{"compound": "AgCeGe", "space_group": "P6_3mc, hexagonal", "system": "(11-20) slab, film thickness 9.0 Å", "method": "mBEEF", "largest atomic spin magnetic moment [Bohr magnetons]": 1.006}
{"compound": "RuBiF6", "space_group": "R-3, rhombohedral", "method": "N12", "largest atomic spin magnetic moment [Bohr magnetons]": 0.829}
{"compound": "Li2CrF6", "space_group": "P42/mnm", "method": "HLE16", "largest atomic spin magnetic moment [Bohr magnetons]": 2.432}
{"compound": "Zr2CuNaF11", "space_group": "P-1, triclinic", "method": "r2SCAN+rVV10", "largest atomic spin magnetic moment [Bohr magnetons]": 0.813}
{"compound": "Pd3U3Sb4", "space_group": "I-43d, cubic", "method": "r2SCAN", "largest atomic spin magnetic moment [Bohr magnetons]": 2.131}
{"compound": "CoGeO3", "space_group": "C2/c", "system": "(001) surface, 9.9 Å film", "method": "HSE06", "largest atomic spin magnetic moment [Bohr magnetons]": 2.704}
{"compound": "V2HfO6", "space_group": "C2/m, monoclinic", "system": "(110) slab, film thickness 6.5 Å", "method": "HISS", "largest atomic spin magnetic moment [Bohr magnetons]": 0.797}
{"compound": "Co2Mn3O8", "space_group": "C2/m", "method": "r2SCAN", "largest atomic spin magnetic moment [Bohr magnetons]": 2.637}
{"compound": "NdP", "space_group": "Fm-3m, cubic", "system": "Sc_Nd center, 1/16 substitution", "method": "r2SCAN", "remark": "doubtful: the run may have ended in a false, metastable or unconverged electronic or spin state", "largest atomic spin magnetic moment [Bohr magnetons]": 3.161}
{"compound": "NiMg4O5", "space_group": "C2/m, monoclinic", "system": "(100) slab, film thickness 4.3 Å", "method": "r2SCAN", "largest atomic spin magnetic moment [Bohr magnetons]": 1.174}
{"compound": "VMg6CaO8", "space_group": "P4/mmm, tetragonal", "method": "r2SCAN+D3(BJ)-ATM", "largest atomic spin magnetic moment [Bohr magnetons]": 2.367}
{"compound": "VMo2WTe8", "space_group": "P3m1, trigonal", "method": "PBEsol", "remark": "doubtful: the moment doesn't fit the electron count, so bands are partly filled on this k-mesh", "largest atomic spin magnetic moment [Bohr magnetons]": 1.222}
{"compound": "Co2BaF6", "space_group": "P-31m, trigonal", "system": "(11-20) slab, film thickness 8.0 Å", "method": "r2SCAN", "largest atomic spin magnetic moment [Bohr magnetons]": 2.687}
{"compound": "LiCs2PO4", "space_group": "Cmc2_1, orthorhombic", "system": "H_i^0 center, 32-site supercell", "method": "PBEsol+D3(BJ)", "remark": "doubtful: the cell's symmetry or starting geometry may have kept it from a lower structure", "largest atomic spin magnetic moment [Bohr magnetons]": 0.304}
{"compound": "MnMgTeSe", "space_group": "Pmm2, orthorhombic", "method": "SCAN+rVV10", "largest atomic spin magnetic moment [Bohr magnetons]": 4.421, "energy relative to the composition-weighted average of MgMnTe2 and MgMnSe2 in their P-4m2 forms [meV atom⁻¹]": 16.45}
{"compound": "GdOCl", "space_group": "P4/nmm", "system": "(100) surface, 7.8 Å film", "method": "HSE06", "largest atomic spin magnetic moment [Bohr magnetons]": 6.849}